Simulation summary

The migration of a substitutional Si impurity atom into a neighboring V_Nb in Nb [No. 229] (d = 2.86 Å, Δ(x, y, z) = (0.5, 0.5, 0.5) in fractional coordinates) was studied in RPBE + a wind-force scattering model (remark: the same calculation in r2SCAN missed its lab check; its sign is often wrong in transition metals), where its electron-wind coefficient K, the wind's effective charge times the resistivity (negative if pushed along the electron flow) (current along the jump) equals 73 μΩ cm. Within PBEsol + a wind-force scattering model, the migration of a substitutional Mg impurity atom into a neighboring V_Mo in Mo [No. 229] (d = 2.73 Å, Δ(x, y, z) = (0.5, 0.5, 0.5) in fractional coordinates) (remark: the same calculation in r2SCAN missed its lab check; the calculated sign isn't robust; its sign is often wrong in transition metals) is found to have an electron-wind coefficient K, the wind's effective charge times the resistivity (negative if pushed along the electron flow) (current along the jump) of 20 μΩ cm. Within r2SCAN + a wind-force scattering model, the migration of a substitutional Mn impurity atom into a neighboring V_W in W [No. 229] (d = 2.74 Å, Δ(x, y, z) = (0.5, 0.5, 0.5) in fractional coordinates) (remark: this method missed its lab check; its sign is often wrong in transition metals) is found to have an electron-wind coefficient K, the wind's effective charge times the resistivity (negative if pushed along the electron flow) (current along the jump) of -98 μΩ cm. The jump of one host Pt atom into a neighboring Pt vacancy in PtAl [P213] (3.02 Å jump with fractional vector 0.19, -0.31, 0.5) was studied in LAK + a wind-force scattering model (remark: the same calculation in r2SCAN missed its lab check; its sign is often wrong in transition metals), where its electron-wind coefficient K, the wind's effective charge times the resistivity (negative if pushed along the electron flow) (current along the jump) equals -457 μΩ cm.